DFT results

- ordered Ge$_2$Sn$_{0.5}$Si$_{0.5}$N$_4$ (space group Pm): optB88-vdW (remark: doubtful: it includes the strain energy of another functional's geometry) energy of mixing from Ge2SiN4 and Ge2SnN4 in the Pm structure 32.31 meV/atom